Calculated properties

Crystal & Space group & System & observed & Theory & Result \\
\hline
Ca$_3$Hg$_4$Te & R-3m & - & - & r2SCAN meta-GGA & √⟨v_F²⟩ 6.11 10⁵ m/s; plasma frequency anisotropy ω$_p$,mid/ω$_p$,min 7.5 \\
LaNi$_2$H$_5$ & Cmm2 & element: H & - & PBEsol, harmonic & softest optical mode frequency at q = 0 in GGA-PBEsol (negative if unstable) 101 cm^-1; highest Γ-point phonon frequency without LO-TO splitting (PBEsol) 1640 cm^-1; PBEsol frequency of the softest cell-doubling mode (negative values denote imaginary modes) 39 cm^-1; PBEsol frequency of the most unstable phonon mode (negative, or 0 if no mode is unstable) 0 cm^-1; upper edge of the PBEsol phonon spectrum 1644 cm^-1; mean vibrational frequency calculated with the PBEsol functional 759 cm^-1 \\
BaMgGe$_2$ & Pnma & - & - & GGA-PBEsol & mass density 5.06 g/cc; density of states at the Fermi level 0.23 per eV per atom \\
Hf2Si & I4/mcm & - & - & GGA-PBEsol & Allen–Dynes logarithmic average frequency 16.3 meV; twice the first moment of the Eliashberg function α²F(ω) 102 meV² \\
GeSb$_2$O$_6$ & P312 & - & - & r²SCAN+rVV10 & calculated smallest direct gap 2.52 eV \\
TlGa(SO4)2 & P-3 & - & - & r2SCAN meta-GGA & magnetization M 0.00 Bohr magnetons per atom \\
LiNiSi$_2$ & Cmcm & - & - & GGA-PBE & V/N 13.1 Å³/atom \\
K$_2$Pb$_2$O$_3$ & I2$_1$3 & - & - & HSE06 hybrid DFT & calculated smallest direct gap 2.45 eV \\
Cs2CF6 & Fm-3m & - & - & HSE06, of the electrons alone, at long wavelengths & birefringence 0.000; refr. index 1.420 \\
Cs2NbSbO6 & P21/m & - & - & r²SCAN, at 300 K with vibrations & vibrationally corrected r²SCAN volume at room temperature 20.63 Å³/atom \\
Mg3PbO & Pm-3m & - & - & r²SCAN+rVV10 & magnetization M 0.00 Bohr magnetons per atom \\
K$_2$TeSe$_2$ & Cmc2$_1$ & - & - & r2SCAN meta-GGA & V/N 32.5 Å³/atom \\
CsMg2InBr6 & P-6m2 & - & - & r2SCAN meta-GGA & mass density 4.08 g/cc; energy above the convex hull of competing phases 29 meV per atom; atomization energy per atom 3.03 eV per atom \\
LiBi(TeO$_3$)$_2$ & Pc & - & - & r2SCAN meta-GGA & mass density 5.94 g/cc; energy above the convex hull of competing phases 69 meV per atom; atomization energy per atom 3.84 eV per atom \\
Na$_2$MgSnTe$_4$ & I-4 & - & - & r²SCAN+rVV10 & formation energy from the elements -0.74 eV per atom \\
CaGeP2S6 & P21 & - & - & r2SCAN meta-GGA & mass density 2.69 g/cc; energy above the convex hull of competing phases 37 meV per atom; atomization energy per atom 3.79 eV per atom \\
rocksalt barium oxide & Fm-3m & - & electronic permittivity = 4 (square of refractive index) & r²SCAN with independent particles and G0W0's gap & IPA optical dielectric constant 3.55; ν$_d$ 33.4; polarization anisotropy of the absorption onset 0.00 eV; α(285 nm) 6.14 per μm \\
SrGe$_2$S$_5$ & Fd-3m & - & - & r²SCAN+rVV10 & V/N 24.6 Å³/atom \\
Ca$_3$Al$_2$Si$_4$ & P-3m1 & - & - & isotropic Eliashberg theory in PBEsol & superconducting critical temperature T$_c$ from the isotropic Eliashberg equations 2.6 K \\
InBr (indium(I) bromide) & Cmcm & - & - & an optimally tuned hybrid (PBE-based) & tuned SR EXX fraction 39.6 %; ⟨r²⟩ − ⟨r⟩² of the Wannier function used for tuning 2.73 Å² \\
TaSeCl$_3$ & Cmce & - & - & HSE06 hybrid DFT & calculated smallest direct gap 1.20 eV \\
La3Sb & Pm-3n & - & - & r²SCAN+rVV10 & V/N 32.3 Å³/atom \\
KVO$_2$(OH)$_2$ (potassium dihydrogen vanadate) & Fdd2 & - & - & r²SCAN, static, by perturbation theory & zero-frequency second-order non-linear optical coefficient d of the powder 2.02 pm/V; static second-harmonic d coefficient for like polarizations in the most favorable direction 3.59 pm/V \\
Nb2SnSb3 & Fmm2 & - & - & r²SCAN+rVV10 & formation energy from the elements -0.26 eV per atom \\